Computed values

When ZnInMoF6 in P312 is calculated with r²SCAN+SOC, the spin magnetization μ₀M is 0.23 T.